Simulation summary

With r2SCAN, we obtain for CaMg5InGa (C2/c) (on the lattice of CaMg5AlGa) a calculated band gap of 0.00 eV.
Calculations on MoV₇ (P4/mmm) (on the lattice of Nb7Mo) with PBEsol yield a calculated band gap of 0.00 eV.